crystal & symmetry & case & theory & remark & mean density of states in a window of roughly ±0.4 eV centred on EF [states/eV per atom] \\
\hline
cubic Laves phase ThIr2 & - & - & DFT (PBEsol) & - & 0.829 \\
trigonal Sn3Si5 & P3m1 & - & DFT (PBEsol) & doubtful & 0.177 \\
NiAl2 & P-3m1 & neutral H interstitial, 27-atom cell & WC & - & 0.406 \\
monoclinic As4P & Cm & - & DFT (r2SCAN) & - & 0.117 \\